Calculations on an O atom (of a hydroxyl; neighbours In at 2.09 Å (which has 5 O), In at 2.14 Å (6 O), In at 2.52 Å (7 O); H at 0.996 Å; 1.0 Å from the defect) at interstitial H (charge +1; as a hydroxyl; nearest metals Zn at 2.5 Å, In at 2.6 Å, In at 2.6 Å, In at 2.7 Å and Ga at 2.9 Å) in low-density non-crystalline InGaZnO₄ (mass density 5.53 g/cm³) with HSE06 ΔSCF on r²SCAN geometries (remark: a learned potential made the glass; without the cell's charged background, about 0.2 eV higher per unit of positive charge) yield an O 1s BE shift vs. mean O BE of the defect-free film of 1.00 eV.